Within optB86b-vdW on r2SCAN geometries, Cr migration by the interstitial mechanism in CoSi2 (space group Fm-3m) is found to have a local magnetic moment on Cr in the most stable configuration of 1.23 μ_B.